Computed values

- low-density a-InGaZnO4 model with ρ = 5.53 g·cm⁻³, Ga atom (bonded to 4 O; 3.13 Å from the defect) at interstitial H (charge -1; as a hydroxyl; nearest metals In at 2.6 Å, In at 2.7 Å, In at 2.9 Å, Ga at 3.1 Å and In at 3.3 Å): HSE06 on r²SCAN geometries (remark: such values missed their lab check; a learned potential made the glass; metals trap two of the electrons, and in HSE06 such forms are almost never as stable as charge +1) C_Q(⁷¹Ga) 16.5 MHz